{"compound": "Pt2YSrAs2", "space_group": "P6_3/mmc, hexagonal", "method": "PBEsol+SOC", "a-axis plasma energy [eV]": 4.3, "plasma frequency ωp along c [eV]": 1.9}
{"compound": "Ta5Ge3", "space_group": "I4/mcm", "system": "at 600 K", "method": "r2SCAN", "remark": "metallic, and in good metals electrons carry most of the heat; by r2SCAN, their part is 22 W/(m K) at 300 K; the lattice part leaves out scattering by electrons, so may be too high", "κph [W/m·K]": 4.5, "lattice thermal conductivity without isotope scattering [W/m·K]": 4.5, "lattice thermal conductivity κL for 100 nm grains [W/m·K]": 3.1, "lattice thermal diffusivity (D_lat) [mm²/s]": 1.8, "isochoric volumetric heat capacity [MJ/(m³ K)]": 2.47, "heat-capacity-weighted anharmonic linewidth (% of frequency)": 1.0}
{"compound": "ZnMg2Te3", "space_group": "Cc, monoclinic", "method": "r2SCAN and r2SCAN+rVV10", "clamped-ion dielectric permittivity ε(∞)": 5.76, "ionic dielectric constant": 2.41, "optical refractive index": 2.40, "Δn": 0.012, "R (below Eg)": 0.170, "αel [Å³ per formula unit]": 27.8}
{"compound": "Ba3Ga3TaSi2O14", "space_group": "P321", "system": "holes", "method": "HSE06+SOC", "Seebeck coefficient at 600 K and a carrier concentration of 1e+18 cm⁻³ [μV K⁻¹]": 766, "Seebeck coefficient at 600 K and a carrier concentration of 1e+19 cm⁻³ [μV K⁻¹]": 568, "Seebeck coefficient at 600 K and a carrier concentration of 1e+20 cm⁻³ [μV K⁻¹]": 370, "Seebeck coefficient at 600 K and a carrier concentration of 1e+21 cm⁻³ [μV K⁻¹]": 174}
{"compound": "pyrope (Al2Mg3Si3O12)", "method": "r2SCAN", "average on-site force constant of Mg [N/m]": 101, "average on-site force constant of Al [N/m]": 345, "average on-site force constant of Si [N/m]": 746, "average on-site force constant of O [N/m]": 321}
{"compound": "AlCs2P3O10", "space_group": "P2_1/c, monoclinic", "method": "r2SCAN", "mean vibrational wavenumber of the Cs sublattice [1/cm]": 59, "mean vibrational wavenumber of the Al sublattice [1/cm]": 406, "mean vibrational wavenumber of the P sublattice [1/cm]": 647, "mean vibrational wavenumber of the O sublattice [1/cm]": 528}
{"compound": "CuGdO3", "space_group": "Pnma, orthorhombic", "method": "HSE06", "clamped-ion dielectric permittivity ε(∞)": 6.33, "optical refractive index": 2.52, "Δn": 0.431, "R (below Eg)": 0.186, "αel [Å³ per formula unit]": 8.87}
{"compound": "IrGaS3", "space_group": "P2_1/m, monoclinic", "system": "at T = 300 K", "method": "r2SCAN+rVV10", "lattice thermal conductivity κL of an individual 100 nm crystallite along the a axis [W/m·K]": 5.3, "intragrain lattice thermal conductivity along b for a grain size of 100 nm [W/m·K]": 17, "κL along c in a single 100 nm grain [W/m·K]": 0.71}
{"compound": "Ga2Sr2S5", "space_group": "Pbca, orthorhombic", "system": "at T = 600 K", "method": "r2SCAN", "50% thermal conductivity accumulation frequency [1/cm]": 34, "90% thermal conductivity accumulation frequency [1/cm]": 71}
{"compound": "P2Te2O9", "space_group": "Cc, monoclinic", "system": "electrons as charge carriers", "method": "HSE06+SOC", "remark": "The electrons are so heavy that they may hop rather than move in bands, which the calculation assumes", "Seebeck coefficient at 900 K and a carrier concentration of 1e+18 cm⁻³ [μV K⁻¹]": -780, "Seebeck coefficient at 900 K and a carrier concentration of 1e+19 cm⁻³ [μV K⁻¹]": -582, "Seebeck coefficient at 900 K and a carrier concentration of 1e+20 cm⁻³ [μV K⁻¹]": -383, "Seebeck coefficient at 900 K and a carrier concentration of 1e+21 cm⁻³ [μV K⁻¹]": -182}
{"compound": "Zr3HfO8", "space_group": "P1, triclinic", "method": "r2SCAN", "remark": "signs depend on the cell's orientation", "electro-optic coefficient r32 [pm/V]": 8.50, "electro-optic coefficient r22 [pm/V]": -7.87, "electro-optic coefficient r12 [pm/V]": 2.72, "electro-optic coefficient r43 [pm/V]": 2.12, "electro-optic coefficient r61 [pm/V]": 1.33, "electro-optic coefficient r33 [pm/V]": -0.33}
{"compound": "magnesium selenide (MgSe)", "space_group": "R3m, rhombohedral", "method": "r2SCAN", "remark": "signs depend on the cell's orientation", "d33 (SHG) [pm/V]": 2.30, "d31 (SHG) [pm/V]": -1.72, "d22 (SHG) [pm/V]": 0.98}
{"compound": "Sn4Te3Se", "space_group": "Cmmm, orthorhombic", "system": "electrons as charge carriers", "method": "r2SCAN+SOC", "remark": "The undoped crystal's own electrons and holes change the coefficient by 10 μV/K or more up to 10¹⁹ per cm³ at 300 K, up to 10²⁰ at 600 K and up to 10²⁰ at 900 K, and the second set's often at heavier doping and lower temperature too. Those values, of which some even have their sign reversed, hang on the overlap, and on giving electrons and holes the same relaxation time. r2SCAN can close a real gap. HSE06 gives these bands no gap", "Seebeck coefficient at 300 K and a carrier concentration of 1e+18 cm⁻³ [μV K⁻¹]": -43, "Seebeck coefficient at 300 K and a carrier concentration of 1e+19 cm⁻³ [μV K⁻¹]": -91, "Seebeck coefficient at 300 K and a carrier concentration of 1e+20 cm⁻³ [μV K⁻¹]": -59, "Seebeck coefficient at 300 K and a carrier concentration of 1e+21 cm⁻³ [μV K⁻¹]": -48}
{"compound": "Li3CeSb2", "space_group": "P-3m1", "method": "r2SCAN and HSE06", "highest LO frequency of the IR-active modes [1/cm]": 375}
{"compound": "Zr3Lu4O12", "space_group": "P-1, triclinic", "system": "at T = 300 K", "method": "r2SCAN", "median free path ℓ of the phonons that carry heat [nm]": 55, "median velocity of the phonons responsible for heat conduction [km/s]": 3.0, "κ-weighted median phonon relaxation time [ps]": 15}
{"compound": "gadolinium molybdate (Gd2Mo3O12)", "space_group": "P-42_1m, tetragonal", "method": "r2SCAN and HSE06", "ε(0)": 8.4, "experiment": "Gd2Mo3O12 (Pba2): static permittivity = 10 (298 K, unclamped)"}
{"compound": "BaSi7P10", "space_group": "P1", "system": "at 300 K", "method": "r2SCAN", "lattice thermal conductivity κL of an individual 100 nm crystallite along the a axis [W/m·K]": 3.2, "intragrain lattice thermal conductivity along b for a grain size of 100 nm [W/m·K]": 2.4, "κL along c in a single 100 nm grain [W/m·K]": 2.2}
{"compound": "CrMoS4", "space_group": "P-6m2", "system": "at 600 K", "method": "r2SCAN+rVV10", "κL along a [W/m·K]": 37, "lattice thermal conductivity κl in the b direction [W/m·K]": 37, "lattice thermal conductivity along [001] [W/m·K]": 1.1}
{"compound": "AlBa2H7", "space_group": "C2/c, monoclinic", "system": "at T = 300 K", "method": "r2SCAN", "κph [W/m·K]": 4.2, "lattice thermal conductivity without isotope scattering [W/m·K]": 4.2, "lattice thermal conductivity κL for 100 nm grains [W/m·K]": 2.6, "lattice thermal diffusivity (D_lat) [mm²/s]": 3.0, "isochoric volumetric heat capacity [MJ/(m³ K)]": 1.41, "heat-capacity-weighted anharmonic linewidth (% of frequency)": 2.1}
{"compound": "V4TiCoO12", "space_group": "C2, monoclinic", "method": "r2SCAN+U and HSE06", "vibrational frequency with the highest IR intensity [1/cm]": 767, "integrated intensity of the strongest infrared absorption band [km/mol]": 3840, "IR intensity summed over all modes [km/mol]": 29785, "highest LO frequency of the IR-active modes [1/cm]": 993}
{"compound": "Pr3Si2O7Cl3", "space_group": "P21", "system": "at 300 K", "method": "r2SCAN", "cubic-to-harmonic force ratio in percent at classical thermal displacements": 14, "four-phonon share of heat-carrying phonon scattering in per cent": 7, "percentage of κ_lat carried by phonon coherences": 21}
{"compound": "rhombohedral bismuth triiodide", "method": "r2SCAN+rVV10", "minimum bismuth–iodine bond distance d_min [Å]": 3.08}
{"compound": "CaBaSi", "space_group": "P4/nmm, tetragonal", "method": "HSE06+SOC", "Seebeck coefficient at zero doping and 300 K with 1/τ(E) ∝ DOS(E) [μV K⁻¹]": -748, "Seebeck coefficient at zero doping and 600 K with 1/τ(E) ∝ DOS(E) [μV K⁻¹]": -384, "Seebeck coefficient at zero doping and 900 K with 1/τ(E) ∝ DOS(E) [μV K⁻¹]": -256}
{"compound": "CuNiInF6", "space_group": "P-31c", "system": "at 300 K", "method": "r2SCAN+U", "κph [W/m·K]": 1.2, "lattice thermal conductivity without isotope scattering [W/m·K]": 1.2, "lattice thermal conductivity κL for 100 nm grains [W/m·K]": 1.1, "lattice thermal diffusivity (D_lat) [mm²/s]": 0.41, "isochoric volumetric heat capacity [MJ/(m³ K)]": 2.86, "heat-capacity-weighted anharmonic linewidth (% of frequency)": 6.9}